DFT results

Compound & System & Method & Remark & E$_{vac}$(with adsorbate) − E$_{vac}$(without adsorbate) [eV] \\
\hline
hydroxylated monoclinic HfO$_2$ ($\bar{1}$11) facet with 2.3 terminal OH and 2.3 μ-OH groups per nm² & intact adsorbed tBuNH2, coverage 0.76 × 10¹⁴ cm⁻² & r²SCAN on r²SCAN+rVV10 geometries & - & -0.55 \\
SiO$_2$(101) (α-cristobalite, single SiOH: 4.9 nm⁻²) & adsorbed product of the step O-SiMe2Cl* + O3 → O-SiMeCl(OOOMe)* (earlier: SiMe2Cl2 binds at O-H and loses Cl as HCl), coverage 0.61 × 10¹⁴ cm⁻² & r²SCAN on r²SCAN+rVV10 geometries & the product may have lower forms & -0.19 \\
Si(100)-(2×1) with the dangling bond of every dimer atom saturated by one H & adsorbed atomic F, coverage 0.85 × 10¹⁴ cm⁻² & r²SCAN on r²SCAN+rVV10 geometries & a bond of the surface opens & 0.07 \\
surface-hydroxylated m-ZrO$_2$($\bar{1}$11) (4.5 OH_br/nm²) & intact adsorbed BF3, coverage 0.75 × 10¹⁴ cm⁻² & r²SCAN on r²SCAN+rVV10 geometries & a bond of the surface opens & 0.33 \\
non-crystalline InGaZnO$_4$ carrying 6.9 OH per nm² of surface & adsorbed product of the step O-Ti(NMe2)3* + H2O → O-Ti(NMe2)2(OH)* + HNMe2 (earlier: Ti(NMe2)4 binds at O-H and loses NMe2 as HNMe2), coverage 0.86 × 10¹⁴ cm⁻² & r²SCAN on r²SCAN+rVV10 geometries & one small patch, and a learned potential made the glass; the surface is metastable, as it has a lower form; the product may have lower forms & -0.25 \\
amorphous Al2O3 with 7.2 OH per nm² & intact adsorbed hexafluorobutadiene, coverage 0.90 per nm² & r²SCAN on r²SCAN+rVV10 geometries & one small patch, and a learned potential made the glass; the surface is metastable, as it has a lower form & 0.17 \\
hydroxylated hexagonal La2O3(0001), with 10.0 OH per nm² & adsorbed product of the step O-H* + O-AlEt2* → (O)2AlEt* + C2H6 (earlier: AlEt3 monomer binds at O-H and loses Et as C2H6), coverage 0.83 per nm² & r²SCAN on r²SCAN+rVV10 geometries & one of several forms of this termination; the surface is metastable, as it has a lower form; the product may have lower forms & 0.64 \\
bare β-Si$_3$N$_4$ (0001) surface & adsorbed product of the step AlMe2(OiPr) → AlMe(OiPr)* + Me*, coverage 0.67 × 10¹⁴ cm⁻² & r²SCAN on r²SCAN+rVV10 geometries & the surface is metastable, as it has a lower form; the product may have lower forms & -0.69 \\
clean rutile TiO$_2$(110) surface & adsorbed product of the step InMe3 → InMe2* + Me*, coverage 0.87 × 10¹⁴ cm⁻² & r²SCAN on r²SCAN+rVV10 geometries & the product may have lower forms & -0.87 \\
clean In$_2$O$_3$(111) (bixbyite, space group Ia-3) & intact adsorbed pyridine, coverage 0.56 × 10¹⁴ cm⁻² & r²SCAN on r²SCAN+rVV10 geometries & - & -0.67 \\
hydroxylated (111) surface of bixbyite-type Y$_2$O$_3$ with a bridging OH coverage of 3.1 nm⁻² & reacted MoO2Cl2 (split into ClMoO2 (on O and Y) and Cl (on Y)), coverage 0.52 × 10¹⁴ cm⁻² & r²SCAN on r²SCAN+rVV10 geometries & other products may be lower & 1.01 \\
non-crystalline Ta$_2$O$_5$ carrying 4.7 OH per nm² of surface & reacted Hf(NMe2)4 (turned into C8H26HfN4 (with H2 from the slab, on O)), coverage 0.79 × 10¹⁴ cm⁻² & r²SCAN on r²SCAN+rVV10 geometries & one small patch, and a learned potential made the glass; the surface is metastable, as it has a lower form; other products may be lower & -0.80 \\
Ge(100)-2×1 surface saturated with H–Ge–Ge–OH dimers, all oriented the same way within a row & reacted O2 (inserted into a surface Ge-Ge bond), coverage 0.78 × 10¹⁴ cm⁻² & r²SCAN on r²SCAN+rVV10 geometries & other products may be lower & 0.15 \\
bare Si$_{0.5}$Ge$_{0.5}$(100) in the p(2×2) buckled-dimer reconstruction & reacted Sn(NMe2)4 (split into C6H18N3Sn (on Ge and Si) and C2H6N (on Si)), coverage 0.82 × 10¹⁴ cm⁻² & r²SCAN on r²SCAN+rVV10 geometries & one random arrangement of the alloy; other products may be lower & -1.20 \\